Simulation summary

At the r2SCAN+rVV10 level, NaIn4I5 (sodium indium iodide) (R-3m, rhombohedral) (+2.4% biaxial strain in the (0001) plane) shows a strain energy of 1.737 meV/atom and an average in-plane stress (σxx + σyy)/2 (tensile > 0) of 0.289 GPa.
According to r2SCAN, Mn5AlSi4 (manganese aluminum silicide) (P4/mmm, tetragonal) has a theoretical band gap Eg of 0.00 eV.
At the WC level, WCr2PtC (tungsten chromium platinum carbide) (P4/mmm, tetragonal) (on the lattice of WCr2PtN) shows a magnetization M of 0.00 μ_B/atom.
At the PBEsol level, Li5PTe (P4/mmm) shows a Debye temperature ΘD from the average sound velocity of 422.4 K.